Simulation summary

1. O vacancy occupied by a single H atom in amorphous In-Ga-Zn-O (In:Ga:Zn = 3:1:1), charge: +1, H–Ga bond: 1.74 Å, H–In bond: 1.91 Å, nearest O to H: 2.52 Å: r2SCAN (remark: a learned potential made the glass; this method's wavenumbers just missed their lab check) highest harmonic wavenumber of H 1494 cm-1, Bader charge of H -0.47 e
2. single H trapped at an O vacancy in amorphous Ga–Zn–O with an Ga:Zn cation ratio of 1:5, charge: -1, H–Ga bond: 1.59 Å, H–Zn bond: 1.96 Å, nearest O to H: 2.42 Å: r2SCAN (remark: a learned potential made the glass; this method's wavenumbers just missed their lab check) highest harmonic wavenumber of H 1769 cm-1, Bader charge of H -0.44 e
3. hydrogen interstitial defect in a-In-Ga-O, In/Ga = 1/2, charge state q = -1, H with one Ga neighbor at 1.80 Å, In neighbors at 2.09 and 2.38 Å and the closest O 2.51 Å away: r2SCAN (remark: a learned potential made the glass; this method's wavenumbers just missed their lab check) highest harmonic wavenumber of H 1212 cm-1, Bader charge of H -0.49 e
4. an O vacancy holding one H in amorphous In-Zn oxide (In:Zn = 1:1), charge +1, with H bonded to Zn at 1.76 Å, In at 1.97 Å, and 2.72 Å from the nearest O: r2SCAN (remark: a learned potential made the glass; this method's wavenumbers just missed their lab check) highest harmonic wavenumber of H 1261 cm-1, Bader charge of H -0.44 e
5. single H trapped at an O vacancy in amorphous In–Ga–O with an In:Ga cation ratio of 1:5, charge state +1, H bonded to two Ga atoms (1.67 and 1.75 Å), closest O 2.66 Å away from H: r2SCAN (remark: a learned potential made the glass; this method's wavenumbers just missed their lab check) highest harmonic wavenumber of H 1662 cm-1, Bader charge of H -0.45 e
6. an O vacancy holding one H in amorphous In-Ga-Zn oxide (In:Ga:Zn = 1:4:1), charge -1, with H bonded to Ga at 1.53 Å, and 2.72 Å from the nearest O: r2SCAN (remark: a learned potential made the glass; this method's wavenumbers just missed their lab check) highest harmonic wavenumber of H 2041 cm-1, Bader charge of H -0.33 e
7. hydrogen interstitial defect in a-In-Ga-O, In/Ga = 2/1, charge: -1, H–Ga bond: 1.58 Å, H–In bond: 2.28 Å, nearest O to H: 2.49 Å: r2SCAN (remark: a learned potential made the glass; this method's wavenumbers just missed their lab check) highest harmonic wavenumber of H 1786 cm-1, Bader charge of H -0.41 e
8. hydrogen interstitial defect in a-Ga-Zn-O, Ga/Zn = 2/1, H attached to Ga at a distance of 1.59 Å, q = -1, no O closer to H than the one at 2.54 Å: r2SCAN (remark: a learned potential made the glass; this method's wavenumbers just missed their lab check) highest harmonic wavenumber of H 1831 cm-1, Bader charge of H -0.45 e
9. O vacancy occupied by a single H atom in amorphous In-Ga-Zn-O (In:Ga:Zn = 1:1:4), charge: -1, H–Zn bond: 1.63 Å, H–Ga bond: 1.74 Å, nearest O to H: 2.32 Å: r2SCAN (remark: a learned potential made the glass; this method's wavenumbers just missed their lab check) highest harmonic wavenumber of H 1654 cm-1, Bader charge of H -0.46 e
10. O vacancy occupied by a single H atom in amorphous In-Ga-Zn-O (In:Ga:Zn = 2:1:1), charge state +1, H bonded to two In atoms (1.88 and 2.19 Å), closest O 2.73 Å away from H: r2SCAN (remark: a learned potential made the glass; this method's wavenumbers just missed their lab check) highest harmonic wavenumber of H 1334 cm-1, Bader charge of H -0.49 e
11. oxygen vacancy occupied by one hydrogen atom in low-density amorphous InGaZnO4 (ρ = 5.53 g/cm³), charge: -1, H–Zn bond: 1.66 Å, H–Ga bond: 1.71 Å, nearest O to H: 2.45 Å: r2SCAN (remark: a learned potential made the glass; this method's wavenumbers just missed their lab check) highest harmonic wavenumber of H 1743 cm-1, Bader charge of H -0.46 e
12. H at an interstitial site in amorphous In-Ga-Zn oxide (In:Ga:Zn = 1:2:1 at. ratio), H attached to In at a distance of 1.78 Å, q = -1, no O closer to H than the one at 2.58 Å: r2SCAN (remark: a learned potential made the glass; this method's wavenumbers just missed their lab check) highest harmonic wavenumber of H 1546 cm-1, Bader charge of H -0.40 e